Computed values

Ti2Pd9Sb (P4/mmm); r²SCAN; calculated band gap 0.00 eV
monoclinic KPb2PuBr8 (P2/m, No. 10); r²SCAN+rVV10; electron DOS mass mde 6.2 mₑ; NC (300 K) 3.8e+20 cm^-3; energy separation to the next conduction band of the same spin 0.04 eV; ΔE from CBM to opposite-spin CBM 1.36 eV; density of states effective mass of holes 19 mₑ; Nv at 300 K 2.1e+21 cm^-3
orthorhombic Zr3NiPt2ZnIn2 (Amm2, No. 38); r²SCAN; average QTAIM charge of Zr 1.68 e; average QTAIM charge of Ni -0.89 e; average QTAIM charge of Pt -1.95 e; average QTAIM charge of Zn -0.14 e; average QTAIM charge of In -0.06 e
Ti3Zn2In (P4/mmm); r²SCAN; average QTAIM charge of Ti 0.98 e; average QTAIM charge of Zn -1.07 e; average QTAIM charge of In -0.82 e
tetragonal Sr2CaPt4Ge3 (P-4m2, No. 115); r²SCAN; hyperbolic bandwidth 0.00 eV; mean imaginary part of the interband dielectric function from 800 to 2500 nm 34
HoCr2Si2 (I4/mmm); r²SCAN; wavelength of the reflectance dip 460 nm; reflectivity at the dip wavelength 40 %
NaAl(AsO4)F (C2/c); HSE06; calculated minimum direct band gap 6.01 eV; calculated Eg^SOC 6.01 eV
AuInTe2 (Pbcn); r²SCAN+rVV10 shifted to the HSE06 gap; real part of the refractive index for E ∥ a at 589 nm 3.86; refractive index along the b axis at 589 nm 3.85; real part of the refractive index for E ∥ c at 589 nm 3.78 [experimental value: AuInTe2 (amorphous): refractive index = 3.8 (film, at 650 nm); AuInTe2 (chalcopyrite, I-42d): refractive index = 3.3 (film, at 650 nm)]
trigonal SnAs4Se7 (P-3m1, No. 164); r²SCAN+rVV10; CBM effective mass 0.23 mₑ
Ba2CaPaO6 (P21/c); HSE06; calculated minimum direct band gap 0.20 eV
tetragonal MnPd15Au4 (P4/mmm, No. 123); r²SCAN; average QTAIM charge of Mn 0.98 e; average QTAIM charge of Pd -0.02 e; average QTAIM charge of Au -0.16 e
triclinic C22H24N2O6S (P1, No. 1); HSE06; calculated minimum direct band gap 3.34 eV; calculated Eg^SOC 3.32 eV
rhombohedral TlYS2 (R-3m, No. 166); r²SCAN+rVV10 shifted to the HSE06 gap; calculated onset–gap separation (E_onset − E_gap) 1.23 eV; photon energy hν at the 10 per micron onset of direct absorption 3.71 eV; direct-transition absorption coefficient α(589 nm) 0.00 per μm; ideal solar cell efficiency for a 0.5 μm thick absorber with direct absorption only 1.3 %
monoclinic Yb(H2PO2)3 (C2/m, No. 12); r²SCAN+rVV10; spin splitting between the valence band edges 0.34 eV; CBM offset between the two spin channels 4.18 eV
monoclinic 1T'-WTe2; r²SCAN+rVV10; modulus of rigidity 18.6 GPa; elastic modulus (E) 48.7 GPa; Poisson's ratio 0.31; crystal density 9.23 g/cm^3; bulk modulus −V(∂P/∂V) 30.2 GPa; universal anisotropy index (5G_V/GR + KV/KR − 6) 32 [experimental value: WTe2 (Pmn21): Young's modulus = 149.1 GPa (monolayer); WTe2 (orthorhombic, Pmn21): density = 9.51 g/cm³]
monoclinic ordered Sc2Te0.5Se0.5 (P21/m, No. 11); r²SCAN; first-neighbor distance r(Sc–Se) 2.65 Å; first-neighbor distance r(Sc–Te) 2.92 Å